Computed values

Nb2Co (space group I4/mcm) (-3% biaxial strain in the (110) plane) was studied in r2SCAN+rVV10, where its calculated band gap equals 0.00 eV.